First-principles data

r2SCAN on HSE06 geometries gives a N interstitial in InGaZnO4 (indium gallium zinc oxide) (No. 10) (Ga and Zn ordered in rows, charge 0, spin 1/2, about Cs symmetry, nucleus: O with 2 Ga at 1.94 to 2.00 Å and 2 Zn at 1.96 Å, 2.59 Å from the atom with the most spin) a ¹⁷O quadrupole coupling constant of 1.65 MHz and a net spin within the atom's Voronoi cell of 0.002 electrons.
r2SCAN ΔSCF on r2SCAN+rVV10 geometries gives a surface Hf atom (bonded to 6 O, and to Cl of the adsorbate; 1.6 Å below the adsorbate-free surface's top heavy atom; one of 2 alike) beside intact adsorbed AlMeCl2 on hydroxylated m-HfO2(-111) with terminal and bridging OH coverages of 2.3 and 2.3 nm⁻² (adsorption density 0.76 nm⁻²) (remark: its lab check passed, but had no case like this; its calibration, in a metal, may not carry over; a bond of the surface opens; less sure for a transition metal in a compound) a Hf 4f7/2 BE (vs. E_vac of the adsorbate-free surface, one-point calibration to experiment) of 21.50 eV.
r2SCAN on r2SCAN+rVV10 geometries gives the reaction Si-Si + H2S → Si-SH + H-Si of one molecule with one Si-Si bond in hydrogenated amorphous silicon carbide (a-SiC:H, 42 at.% H, Si40C44H60 cell) (attack on Si bonded to 3 C and 1 Si at one representative 2.47 Å bond, displacing Si bonded to 3 C and 1 Si at 101°, 110° and 119° to the breaking bond) (remark: the same calculation in r2SCAN+rVV10 missed its lab check on reaction energies; the glass is a bond-switching model) an overall reaction energy from the free gas molecule and guest-free glass to the product (negative if downhill) of 0.78 eV.
HSE06-D3(BJ)//r2SCAN+rVV10 with a ωB97M-V cluster correction gives the etch step (*O)3Si(CH3) + Cl(g) → (*O)3Si(CH2•) + HCl(g) (Cl• taking H) on single-silanol-terminated (101) surface of α-cristobalite SiO2 with a hydroxyl density of 4.9 nm⁻² (periodic slab with a lateral area of 1.63 nm²) (remark: r2SCAN+rVV10 missed its lab check on barriers; semilocal DFT tends to lower or remove radicals' barriers; without the halogen atom's spin-orbit coupling) a saddle-point energy relative to the separated-reactant asymptote of -0.02 eV.
HSE06 on r2SCAN geometries predicts that an O atom (bonded to 1 In and 2 Ga; 2.67 Å from the defect) at an O vacancy holding two H (charge +2; as one H on metal and a hydroxyl; the missing O was bonded to 3 Ga; nearest metals Ga at 1.8 Å, Ga at 2.3 Å, Ga at 2.7 Å, Ga at 3.0 Å and Ga at 3.0 Å) in a-InGaO (In:Ga = 1:2) (remark: such values missed their lab check; a learned potential made the glass) has a NQCC C_Q for ¹⁷O of 4.29 MHz.
PBE0-D3(BJ)//ωB97X-D3(BJ) predicts that the gas-phase oxidative addition Ir(hfac)(CO)2 + CH4 → IrH(hfac)(CH3)(CO)2 (hfac: hexafluoroacetylacetonate) (remark: the same calculation in ωB97M-V missed its lab check on activation energies) has an activation enthalpy ΔH‡ at 298 K for the singlet pathway from isolated reactants of 145.6 kJ mol⁻¹.
r2SCAN ΔSCF predicts that an In atom (neighbours O at 2.08, 2.12, 2.17, 2.20, 2.21 and 2.62 Å; nearest metal Ga at 3.13 Å; 2.52 Å from the defect) at an O vacancy (charge +2; the missing O was bonded to 3 In and 1 Ga; nearest metals In at 2.4 Å, Ga at 2.5 Å, In at 2.5 Å, In at 2.6 Å and Ga at 3.3 Å) in a-InGaO (In:Ga = 2:1) (remark: not checked against measurements; a learned potential made the glass; includes a lasting rearrangement of the glass; without the cell's charged background, about 0.2 eV higher per unit of positive charge) has a XPS chemical shift ΔEb of the In 3d level relative to its mean in the defect-free film of 0.05 eV.
rev-vdW-DF2 predicts that Ir(CH2CHCH2)(CO)3* → Ir(CO)3* + CH2CHCH2* on Ir(100) (remark: it probably has a faster way to split) has a r(Ir···C) of the scissile bond in the transition structure of 2.37 Å, a magnitude of the imaginary frequency at the transition state in the rigid-slab approximation of 231 1/cm, a Q_ads^TS (Bader, net) of -0.27 e and a zero-point energy contribution to the forward activation barrier of -0.03 eV.
DFT (r2SCAN) predicts that an In atom (neighbours O at 2.02, 2.05, 2.09 and 2.12 Å; nearest metal Zn at 3.06 Å; 2.63 Å from the defect) at an O vacancy (charge +2; the missing O was bonded to 1 In, 1 Ga and 2 Zn; nearest metals Zn at 2.6 Å, In at 2.6 Å, Ga at 2.7 Å, Zn at 2.8 Å and Ga at 3.2 Å) in amorphous multicomponent oxide with In, Ga and Zn cations in a mole ratio of 1:1:4 (remark: not checked against measurements; a learned potential made the glass; without the cell's charged background, about 0.2 eV higher per unit of positive charge; with the core hole its sign may differ) has an In 1s binding energy shift without final-state effects, relative to the In average in the defect-free film of 0.68 eV and an initial-state contribution to the In 1s binding energy shift, referenced to the same atom with no defect present of 0.40 eV.
DFT-PBEsol predicts that polar orthorhombic (Pca21) ZrO2 with Sn on 6.25% of the cation sites (clamped to the polar phase's (001) plane at -2% biaxial strain, in its own lowest orientation, one quasi-random Zr30Sn2O64 cell) (remark: not checked against measurements) has a shortest lattice parameter of the pseudocubic cell of 4.947 Å, a second-longest pseudocubic lattice parameter of 5.158 Å and a longest pseudocubic lattice constant of 5.282 Å.
rev-vdW-DF2//r2SCAN+rVV10 gives the reaction HF(g) → F(surface) + 1/2 H2(g) on initially bare Rh(111), after adsorbing 1.3 F per nm² (0.75 nm² cell) (remark: r2SCAN+rVV10 missed its lab check; its electronic state is in doubt; r2SCAN+rVV10's magnetism here may be an artefact) an integral reaction energy at this coverage, averaged from zero coverage of 0.13 eV.
LAK on r2SCAN geometries predicts that V-doped β-Ga2O3 (C2/m, 4.17% of Ga sites substituted, 1.6×10²¹ cm⁻³) (ordered array of neutral impurities, 6 nearest-neighbor O, pure host's r2SCAN lattice, local symmetry Cs, spin-orbit coupling neglected) (remark: not checked against measurements) has an rms electron–impurity matrix element times supercell volume at momentum transfer 0.67 Å⁻¹, 1.21 eV from the band edge of 44 eV Å³.